When cubic LiF (Fm-3m) (tensile axis ∥ [110], all other σ_ij = 0) is calculated with r2SCAN (remark: past the first instability in r2SCAN), the distance between the Li-F neighbours that the load stretches most (at 30% tensile strain) is 2.335 Å, the distance between the Li-F neighbours that the load stretches most (at 32.5% tensile strain) is 2.366 Å and the distance between the Li-F neighbours that the load stretches most (at 35% tensile strain) is 2.399 Å.